DFT results

1. rhombohedral TiBaO3: r2SCAN me* 0.95 m_e [expt.: TiBaO3 (P4mm): electron mass 6.5 m_e (n-type)]
2. NiCoSi (F-43m, #216): SevenNet-l3i5 (machine-learned potential) ΔHf -0.1 eV per atom
3. Cr8LiO13 (R-3, #148): r2SCAN largest atomic spin magnetic moment 2.830 μB
4. VTiO3 (R3c, #161), (10-10)-plane biaxial strain: -1%: PET-OMat-S+D3(BJ) (machine-learned potential) strain energy Es 1.719 meV per atom, average in-plane stress (σxx + σyy)/2 (tensile > 0) -2.580 GPa
5. VLi8O6 (R-3, #148), (0001)-plane biaxial strain: -2%: PBE cell parameter a 5.260 angstrom, lattice parameter c 15.17 angstrom, crystallographic density Dx 2.774 g/cc, mean NN distance 1.902 angstrom, shortest Li–neighbor distance in the first coordination shell 1.861 angstrom, longest Li bond length in the first coordination shell 2.481 angstrom
6. ordered AgMg0.5Hg0.5AsS3 (P1, #1), -1.5% [100] uniaxial strain: r2SCAN strain energy Es 0.897 meV per atom, uniaxial stress (tension positive) -0.820 GPa
7. CuW (Cmmm, #65), cell parameters taken from WAg: PBEsol near-Fermi-level density of states (DOS, window half-width ≈ 0.2 eV) 0.734 states/eV per atom, average band velocity magnitude at EF 5.269 10⁵ m/s
8. NbBiTe4 (Imma, #74), (010)-plane biaxial strain: -1%: PBEsol computed bandgap energy 0.0 eV